Q: What does r2SCAN+rVV10 give for Li2CaSiS4 (I-42m)?
A: The bulk modulus B0 is 50 GPa.

Task: estimate the DFT-r2SCAN result for LuCoC (lutetium cobalt carbide) (P4_2/mmc).
Answer: bulk modulus B0 145 GPa

Q: What does r2SCAN+rVV10 give for B2AsP (P-4m2)?
A: The bulk modulus B0 is 157 GPa.

Task: estimate the DFT-r2SCAN result for Li3Zn4NbS8 (lithium zinc niobium sulfide) (P2).
Answer: bulk modulus B0 41 GPa

Task: estimate the DFT-r2SCAN result for YAl3C3 (yttrium aluminum carbide) (Pnma).
Answer: bulk modulus B0 167 GPa

Q: What does DFT-r2SCAN give for PbWO4 (P213)?
A: The bulk modulus B0 is 27 GPa.
Measurements on PbWO4 (scheelite, I41/a) find a bulk modulus of 64 GPa (298 K, isothermal, K' fixed at 4, high-pressure X-ray diffraction).

Task: estimate the r2SCAN+rVV10 result for K2MgZnAs2 (potassium magnesium zinc arsenide) (Ibam).
Answer: bulk modulus B0 33 GPa

Task: estimate the DFT-r2SCAN result for ThAl4C4 (P-3m1).
Answer: bulk modulus B0 154 GPa

Task: estimate the DFT-r2SCAN result for Be3TaN3 (beryllium tantalum nitride) (P6_3/mmc).
Answer: bulk modulus B0 264 GPa

Task: estimate the DFT-r2SCAN result for Al2Si2O7 (C2/c).
Answer: bulk modulus B0 146 GPa

Task: estimate the r2SCAN+rVV10 result for Pd2Cd3 (C2/m).
Answer: bulk modulus B0 118 GPa

Q: What does DFT-r2SCAN give for Gd2Pd2O7 (gadolinium palladium oxide) (Imma)?
A: The bulk modulus B0 is 192 GPa.